Calculations on one adsorbed Nb atom on an Rh(111) substrate (adsorption only, no surface reaction) with RPBE (remark: the same calculation in r2SCAN+rVV10 missed its lab check) yield a binding energy against the free atom (positive if bound) of 6.37 eV. Calculations on a single iridium adatom on a bare InP(110) surface (adsorbate–surface reactions permitted) with HSE06+D3(BJ)//r2SCAN+rVV10 (remark: the same calculation in r2SCAN+rVV10 missed its lab check; it reacts with the surface, and a lower structure may well be missing) yield a binding energy against the free atom (positive if bound) of 5.94 eV.